First-principles data

We ran r²SCAN on Au2S [Pn-3m] and found that its nearest-neighbour bond length d(Au–S) is 2.29 Å.

When Sr2PbSe3 [Immm, no. 71] is calculated with r²SCAN+rVV10, the nearest-neighbour bond length d(Pb–Se) is 3.10 Å and the nearest-neighbour bond length d(Sr–Se) is 3.10 Å.

We ran r²SCAN+rVV10 on Rb2Ni2USe4 [P-1, no. 2] and found that its nearest-neighbour bond length d(Ni–Se) is 2.42 Å, its nearest-neighbour bond length d(U–Se) is 2.82 Å and its nearest-neighbour bond length d(Rb–Se) is 3.34 Å.

We ran r²SCAN on Y2H2S [P-3m1, no. 164] and found that its nearest-neighbour bond length d(Y–H) is 2.21 Å and its nearest-neighbour bond length d(Y–S) is 2.78 Å.